1. reaction Rh(MeCp)* + H* → Rh* + MeCpH* on Rh(100), MeCpH: 1-methylcyclopentadiene: rev-vdW-DF2 (remark: the saddle is only one stage's, and another may be higher; the barrier may be far too high, as the path may not begin at the reactant's lowest pose; DFT didn't follow the whole path) stretched Rh-C bond length in the TS geometry (bond breaking) 2.23 Å, transition-state C–H distance for the bond being formed 1.50 Å, ν$_{imag}$ of the transition state (magnitude, slab frozen) 771 1/cm, q$_{Bader}$(ads) at the TS -0.12 e, ZPE difference between transition state and initial state 0.00 eV